{"formula": "NbSiO4", "sg": "I4_1/amd", "case": "K(i)", "xc": "DFT (r2SCAN)", "voltage for one added K atom [V]": -4.94, "volume that one added K atom takes up [Å³]": 27.6, "change of the cell's net moment with one K atom added [μB]": 1}